With r2SCAN+U, we obtain for SrCeEuNbO<sub>6</sub> [P-1, triclinic] a formation energy of -3.40 eV atom⁻¹.
With r2SCAN+rVV10, we obtain for OsClF3 [P-1] a m<sub>e</sub>* at 9° from a of 1.7 mₑ and an electron mass 19° off the [111] direction of 7.2 mₑ.
Calculations on Ba<sub>2</sub>ScPuO<sub>6</sub> [Fm-3m, cubic] with HSE06 yield a computed E<sub>g</sub> (direct) of 2.70 eV.
With r2SCAN shifted to the HSE06 gap, we obtain for Ac<sub>4</sub>PdO<sub>7</sub> [C2/m, monoclinic] a n<sub>∞</sub> of 2.12, an ε<sub>∞</sub> of 4.51, an index of refraction at 589 nm of 2.21, an optical birefringence (λ → ∞) of 0.178, a birefringence Δn at 589 nm of 0.267 and a direct absorption edge (α = 1 μm⁻¹) of 2.29 eV.
Calculations on TiRuSb [Pnma] with r2SCAN yield an avg. Bader charge (Ti) of 1.35 e, an avg. Bader charge (Ru) of -0.87 e and an avg. Bader charge (Sb) of -0.48 e.
With r2SCAN, we obtain for Sc<sub>3</sub>Au<sub>4</sub>Ge<sub>2</sub>Si<sub>2</sub> [Immm, orthorhombic] a Sc-3d N(E<sub>F</sub>) per eV per Sc atom of 0.44, an Au-5d N(E<sub>F</sub>) per eV per Au atom of 0.063, a Ge-4s N(E<sub>F</sub>) per eV per Ge atom of 0.008, a Ge-4p N(E<sub>F</sub>) per eV per Ge atom of 0.071 and a Si-3p N(E<sub>F</sub>) per eV per Si atom of 0.18.
Calculations on Y<sub>2</sub>PdZn [P4/mmm, tetragonal] with r2SCAN yield a 400–700 nm absorption cross section per volume of a sphere in water in the small-particle limit of 26 μm²/μm³ and a 700–1350 nm absorption cross section per volume of a sphere in water in the small-particle limit of 8.1 μm²/μm³.
Calculations on C<sub>22</sub>H<sub>34</sub>Cu<sub>2</sub>I<sub>2</sub>O<sub>4</sub>S<sub>4</sub> [C2/m, monoclinic] with r2SCAN+rVV10 yield a shortest H–C bond length of 1.09 Å, a NN C–C separation of 1.39 Å, a shortest C–O bond length of 1.42 Å, a shortest C–S bond length of 1.82 Å, a shortest Cu–S bond length of 2.27 Å and a shortest Cu–I bond length of 2.66 Å.
With HSE06, we obtain for TbTmS<sub>4</sub> [Cm, monoclinic] (remark: 4f levels left out) a computed bandgap energy of 2.82 eV.
With HSE06, we obtain for Tb(SO<sub>4</sub>)(OH) [P2<sub>1</sub>/c, monoclinic] (remark: 4f levels left out) a computed E<sub>g</sub> (direct) of 7.57 eV.
With r2SCAN, we obtain for Mn2CrGeS6 [R3] a 15 component of the elastic stiffness tensor in Voigt notation of -2.1 GPa.
With r2SCAN, we obtain for Ba<sub>4</sub>LaRu<sub>3</sub>O<sub>12</sub> [C2/m, monoclinic] a compression modulus of 109 GPa.